Computed values

amorphous TiSi2O6, reaction Si-O + H2O → Si-OH + H-O of one molecule with one Si-O bond, at one 1.61 Å bond picked as typical, with the attacked Si bonded to 4 O, and the leaving O to 1 Si and 1 Ti at an angle of 139° to the bond by r²SCAN+rVV10 (remark: this method missed its lab check on reaction energies; a learned potential made the glass; other bonds change too; the search is unsure in glasses with a metal; the attacked bond doesn't fully break; counted from a lower form of the glass) => reaction free energy (25 °C, 1 bar of each gas) 0.73 eV, reaction free energy (400 °C, 1 bar of each gas) 1.38 eV, reaction free energy (900 °C, 1 bar of each gas) 2.20 eV
cubic boron nitride [F-43m], struck B lattice atom, bonded to 4 N, 184-atom cell at 0 K, kicked about 3° off [110], 38° from pointing at a bonded neighbour, on a line that passes 0.1 Å from the B atom 2.5 Å ahead, one trajectory after a recoil of 27.1 eV by HSE06 on r²SCAN geometries (remark: not checked against measurements) => trajectory maximum of E_pot − E_pot(perfect crystal) 22.63 eV
Ru(0001) with no preadsorbed species, band of the Mo-F stretch of F bonded to Mo and Ru (mixed with the skeletal bend at Mo bonded to five F and three Ru; skeletal bend at Ru bonded to F and 9 Ru; the lower in wavenumber of 2 such; one mode per cell) at the reacting site after the step MoF6 → MoF5* + F*, 1.0 nm² cell by r²SCAN+rVV10 (remark: the product may have lower forms) => avg. bond length (stretching bonds) 2.108 angstrom, interatomic force constant along the bond axis, from the Cartesian Hessian 3.6 eV/Å², proportion of the band due to the named motion 41 %
calcium interstitial in amorphous Zr2Al2O7, charge +2, mean over cells by DFT (r2SCAN) (remark: a learned potential made the glass) => QTAIM charge of Ca at the transition state of migration 1.54 e, net spin moment at the transition state of migration 0.0 μ_B, nearest-neighbor distance of Ca at the transition state of migration 2.15 angstrom, deformation energy of the glass at the diffusion transition state 4.78 eV
cubic titanium(IV) carbide [Fm-3m], Ge impurity, rich limits set by the pure elements or spontaneous vacancies, ignoring other compounds by RPBE on r²SCAN geometries (remark: not checked against measurements) => activation energy for interstitial diffusion at equilibrium under Ti-rich conditions, referenced to the most stable site 6.61 eV, activation energy for interstitial diffusion at equilibrium under C-rich conditions, referenced to the most stable site 6.11 eV
Co(CH2CHCH2)(CO)3* + H* -> Co(CO)3* + CH3CHCH2* on Co/Si-terminated CoSi(100), H precoverage 15.4 per nm², 1.56 nm² cell by harmonic transition-state theory on RPBE//rev-vdW-DF2 (remark: an adsorbed state may be short-lived; the barrier may be too low, as DFT didn't follow the whole path; only an estimate, as no saddle converged; may be too fast, as any rise to the separated fragments isn't counted; further bonds break past the saddle) => log10 of the forward rate constant in site⁻¹ s⁻¹ at 200 °C and unit coverages 8.3, log10 of the forward rate constant in site⁻¹ s⁻¹ at 300 °C and unit coverages 9.5, log10 of the forward rate constant in site⁻¹ s⁻¹ at 400 °C and unit coverages 10.4
fluorinated bixbyite In2O3(111), with 10.1 F per nm², recoil ejection of F from the surface, kick along the outward normal to the F atom, which has 2 F-In bonds to the surface and lies 0.39 Å below the highest atom, 1.78 nm² cell at 0 K by RPBE on r²SCAN geometries (remark: not checked against measurements) => E_removal (neutral F to infinite separation, unrelaxed) 4.60 eV
H interstitial near the GeO2–Ge(001) interface, 0.3 Å into the amorphous GeO2 from interface 2, bonded to 1 O at charge +1, bonded to 1 Ge at charge -1 by hybrid DFT (HSE06) (remark: one site in one model; a metastable level; its rebonding leaves an atom further out short of a bond; this method missed its lab check) => Et − Ev (0/-1), Ge 0.36 eV, distance of the (0/-1) trap level below EC of Ge 0.30 eV, (0/-1) charge transition level above the a-GeO2 VBM 3.54 eV, trap level (0/-1) below EC of a-GeO2 1.65 eV
glassy GeO2, reaction Ge-O + HCl → Ge-Cl + H-O of one molecule with one Ge-O bond, at one 1.75 Å bond picked for a low transition state, with the attacked Ge bonded to 4 O, and the leaving O to 2 Ge at an angle of 119° to the bond by rev-vdW-DF2 on r²SCAN+rVV10 geometries (remark: not checked against measurements; a learned potential made the glass) => relative energy ΔE of the reactant complex (free gas + empty glass = 0) -0.43 eV
hydroxylated α-Al2O3(0001), with 15.3 bridging OH per nm², reaction O-H* + O-Al(acac)2* → (O)2Al(acac)* + Hacac (later ligand exchange; following O-H* + Al(acac)3 → O-Al(acac)2* + Hacac; the grafted Al is bonded to one O and two OH of the surface), 1.37 nm² cell by r²SCAN+rVV10 (remark: so low a frequency is only rough) => lower bound on the magnitude of the unstable-mode frequency at the transition state 75 cm⁻¹
abstraction reaction GeH4 + NH2 → GeH3 + NH3 in the gas phase by ωB97M-V//ωB97X-D3(BJ) (remark: this method missed its lab check on activation energies) => enthalpy barrier at 298 K with respect to the free reactants on the doublet potential energy surface 10.0 kJ/mol
H at an interstitial site in amorphous In-Si oxide (In:Si = 5:1 at. ratio), 155-atom sample no. 3 by DD-PBE0 (remark: a learned potential made the glass; the activation energy is too high, to judge by measurements on In-Ga-Zn oxides) => minimax barrier for long-range diffusion starting at the lowest-energy site, charge state +1 1.49 eV
Ge(100)-(2×1), with one SH and one H on each dimer, and every SH on the same side of the row, etch step (*Ge)2(*GeH)Ge(SH) + HF(g) → (*Ge)(*GeH)GeF(SH) + *GeH (HF breaking the Ge-Ge back bond), at a site where one Ge atom starts bonded to S at 2.26, Ge at 2.45, Ge at 2.46, Ge at 2.50 Å, 1.28 nm² cell by ωB97M-V//r²SCAN+rVV10 (remark: not checked against measurements) => ΔE_ads before reaction (negative if bound) -0.47 eV, energy of the product relative to the separated reactants 0.44 eV, E_rxn at the lowest-energy site found, separated reactants → product 0.20 eV
a-In–Ga–Zn–O with cation ratio In:Ga:Zn = 1:4:1, O atom (neighbours Ga at 1.88 Å (which has 4 O), Ga at 1.95 Å (5 O), Ga at 1.95 Å (4 O); 3.85 Å from the defect) at an O vacancy (charge 0; the missing O was bonded to 2 Ga and 1 Zn; nearest metals Ga at 1.5 Å, Ga at 1.6 Å, Zn at 2.7 Å, Ga at 3.0 Å and Ga at 3.5 Å), 1 eV broadening, energy scale calibrated to ZnO's measured peak by r²SCAN with half a core hole (remark: such values missed their lab check; a learned potential made the glass) => oxygen K-edge XAS onset (0.25 Mb cross-section threshold) 532.92 eV, normalized first moment of the O K-edge XAS spectrum over 528–548 eV 538.81 eV, position of the only O K-edge absorption peak 535.9 eV
ZrF4 in the amorphous phase, reaction Zr* + 4 F* + C2H6(g) → Zr vacancy + ZrF3(C2H5)(g) + HF(g) at a top Zr atom (originally bonded to 6 F), 1.39 nm² cell by ωB97M-V//r²SCAN+rVV10 (remark: r2SCAN+rVV10 missed its lab check on which materials etch; one site of one small amorphous model) => total reaction energy per atom removed 5.38 eV
diamond cubic Si [Fd-3m], Au on Si's site next to Te on Si's site, charge 0, spin 1/2, about Cs symmetry, nucleus: Si with 4 Si at 2.36 to 2.37 Å, 5.9 Å from the atom with the most spin, mean of 2 alike by r²SCAN on HSE06 geometries => net unpaired spin inside the atomic Voronoi polyhedron 0.036 electrons
amorphous SiO2 surface at a coverage of 4.1 F atoms per nm², intact adsorbed Hf(NEt2)4, coverage 0.69 per nm² by r²SCAN on r²SCAN+rVV10 geometries (remark: one small patch, and a learned potential made the glass; the surface is metastable, as it has a lower form) => change in the vacuum energy level from the adsorbate-free to the adsorbate-covered surface -1.03 eV
Si–N bond-breaking reaction of the SiCN model cluster Si(CH2SiH3)(OH)2-NHSiH3 with HO2⁻ (O–O bond retained) in water, 3 further explicit waters, etchant at 1 mol/L, associative path by LC-ωPBE-D3(BJ)/SMD//B3LYP-D4 (remark: this method missed its lab check) => Gibbs energy change ΔG for forming the prereaction complex from the separated reactants at 25 °C -7.4 kJ/mol, free energy of the Si–O bond-forming transition state TS1 relative to the isolated reactants at 25 °C 35.4 kJ/mol, ΔG of the first intermediate (adduct) vs. separated reactants at 25 °C 21.6 kJ/mol, ΔG(separated reactants → TS2) at 25 °C (H transfer) 52.9 kJ/mol, G(INT2, adduct) − G(separated reactants) at 25 °C 32.0 kJ/mol, ΔG‡ for Si-N cleavage with H transfer via TS3 measured from the separated reactants at 25 °C 35.3 kJ/mol
bare (110)-oriented tantalum surface, ordered monolayer of the carboxylic acid C7H6O2 (R-COOH → RCOO* + ½ H2, R = phenyl), 4.35 molecules per nm², 2 per cell by optB88-vdW on rev-vdW-DF2 geometries (remark: this kind of calculation missed its lab check; such changes were mostly too negative; noisy by about 0.05 eV; a carboxylate has bent over, and binds through its carbon too) => work function difference (coated minus uncoated) -1.09 eV
gallium mononitride, iron interstitial defect, charge +3, 5 unpaired electrons by DFT (r2SCAN) => radial distance R of the 3 nearest N atoms from Fe 1.94 angstrom, radial force constant kr between Fe and each of its 3 nearest N neighbours 8.9 eV/Å², radial distance R of the 3 nearest Ga atoms from Fe 2.43 angstrom, radial force constant kr between Fe and each of its 3 nearest Ga neighbours 7.5 eV/Å², Fe–Ga distance (4th to 6th nearest Ga atoms) 2.53 angstrom, Fe–Ga stretching force constant for the 4th to 6th nearest Ga atoms 6.0 eV/Å²
Al(CH2CHCH2)I2(ads) → Al(CH2CHCH2)I(ads) + I(ads) on Al-terminated NiAl(100) by optB88-vdW//rev-vdW-DF2 (remark: the same calculation in rev-vdW-DF2 missed its lab check) => activation energy from the adsorbed reactant 0.10 eV, Ea,app (from the gas-phase reactant) -3.73 eV
(allyl)(cyclopentadienyl)palladium adsorbed on bare Cu(111), coverage 1.14 per nm², intact by r²SCAN+rVV10 (remark: partly dissociated, with a bond stretched by over 18%) => substrate deformation energy E_def,sub 0.36 eV, adsorbate preparation energy 4.93 eV, ΔE_int of the deformed adsorbate and slab -7.16 eV, dispersion component of the adsorption energy from the nonlocal correlation functional -0.94 eV
amorphous InZnO_x (In/Zn = 2/1), In atom (bonded to 6 O and 1 H; to 6 O without the defect; 2.01 Å from the defect) at interstitial H (charge -1; as H on metal; nearest metals Zn at 1.9 Å, In at 2.0 Å, Zn at 2.1 Å, Zn at 2.8 Å and In at 3.3 Å) by DFT (r2SCAN) (remark: not checked against measurements; a learned potential made the glass; usually not the lowest form at this charge; without the cell's charged background, about 0.2 eV higher per unit of positive charge; with the core hole its sign may differ) => In 1s binding energy shift in the initial-state approximation, relative to the In mean in the pristine film 0.01 eV, initial-state contribution to the In 1s binding energy shift, referenced to the same atom with no defect present -0.20 eV
bare GaAs(110) surface, reaction Sb2(g) → Sb2* (adsorption of a growth species), 1.35 nm² cell by HSE06-D3(BJ)//r²SCAN+rVV10 (remark: not checked against measurements) => energy of the adsorbed system relative to the separated surface and adsorbate -2.27 eV
amorphous In-Zn oxide (In:Zn = 1:1), In atom (bonded to 6 O; 3.67 Å from the defect) at an O vacancy (charge +2; the missing O was bonded to 2 In and 2 Zn; nearest metals Zn at 2.1 Å, In at 2.3 Å, Zn at 2.5 Å, In at 3.0 Å and In at 3.6 Å) by HSE06 on r²SCAN geometries (remark: such values missed their lab check, which had only other elements; a learned potential made the glass; includes a lasting rearrangement of the glass) => ¹¹⁵In NQCC (C_Q) -81 MHz
gas-phase protonolysis TS for RuOF4 + HCOOH → RuO(HCOO)F3 + HF, singlet path by ωB97X-V => distance between the H and F atoms of the bond being made 0.96 angstrom, Mayer bond index for the forming H-F bond 0.87
Ir(hfac)(CO)2 adsorbed on Ir(111) precovered with 5.0 O per nm², 1.61 nm² cell, hfac: hexafluoroacetylacetonate by rev-vdW-DF2 => Bader charge on the adsorbate (net) -0.17 e, work function shift upon adsorption -0.26 eV, highest harmonic vibrational frequency of the adsorbate 3144 cm⁻¹
bare (110)-oriented molybdenum surface, C atom (bonded to 2 H, N and C; one of 4 alike) of intact adsorbed SiH2(NEt2)2, coverage 0.65 per nm² by RPBE ΔSCF on r²SCAN+rVV10 geometries (remark: not checked against measurements; at best metastable, as a reacted form is lower) => core-level C 1s binding-energy shift (relative to C bonded to 2 H, N and C in gaseous SiH2(NEt2)2, after adding the adsorbate-free surface's work function) -0.90 eV
glassy SrTiO3, reaction Sr-O + NH3 → Sr-NH2 + H-O of one molecule with one Sr-O bond, at one 2.61 Å bond picked for a low product, with the attacked Sr bonded to 8 O, and the leaving O to 1 Ti and 3 Sr at angles of 87°, 104° and 159° to the bond by r²SCAN+rVV10 (remark: a learned potential made the glass; other bonds change too) => ZPE correction to the energy of the reactant complex (relative to the isolated molecule and pristine glass) 0.15 eV
gaseous InH2(OH2), name: aquadihydridoindium by binary-encounter-Bethe (BEB) theory on G0W0 levels//ωB97X-D3(BJ) (remark: not checked against measurements) => total ionization cross section at an incident electron energy of 8 eV 0.229 Å², total ionization cross section at an incident electron energy of 10 eV 0.693 Å², total ionization cross section at an incident electron energy of 12 eV 1.38 Å², total ionization cross section at an incident electron energy of 15 eV 2.45 Å², total ionization cross section at an incident electron energy of 20 eV 4.03 Å², total ionization cross section at an incident electron energy of 30 eV 6.19 Å²
amorphous In-Ga-Zn oxide (In:Ga:Zn = 1:2:1), Ga atom (bonded to 4 O at 1.79 to 1.95 Å), defect-free, quenched sample 6 by r²SCAN with semicore states (remark: such values missed their lab check; a learned potential made the glass) => quadrupole interaction constant C_Q of the ⁷¹Ga nucleus -26.5 MHz
product complex (PC) for the ligand exchange WH2Cl3(g) + AlH3(g) → WH3Cl2(g) + AlH2Cl(g), doublet by PBE0-D3(BJ)//ωB97X-D3(BJ) (ωB97X-V for some structures) (remark: not checked against measurements; a structure keeps a stray imaginary mode; strong spin-orbit coupling is left out) => enthalpy change from the free reactants at 298 K -195.6 kJ/mol